Sr3(CN2)NCl [P3m1] by r²SCAN => magnetization M 0.00 μB per atom
ReMnAl4 [P4/mmm] by r²SCAN => largest site-resolved magnetic moment 3.14 Bohr magnetons, μ_0M 0.42 T, absolute value of the spin polarization at E_F 60 %, energy of the lowest non-ferromagnetic order relative to the ferromagnetic state 39 meV per magnetic atom
orthorhombic TbVO₃ by HSE => crystal density 7.60 g/cm3
Sr2MgO2Cl2 [I4/mmm] by HSE => cell volume per atom 18.1 Å3/atom
hexagonal lead selenide [P6₃/mmc] by r²SCAN+rVV10 => enthalpy of formation -0.64 eV/atom; vs experiment: PbSe (cubic, Fm-3m): formation enthalpy -100 kJ/mol, or -0.5182 eV/atom (298 K)
hexagonal La₂Fe₂I [P6₃/mmc] by GGA-PBE => computed electronic band gap 0.00 eV
Ba2FeO4 [C2/m] by r²SCAN => enthalpy of formation -2.33 eV/atom
KSi2O4Br [R-3m] by r²SCAN+rVV10 => bulk modulus B 39 GPa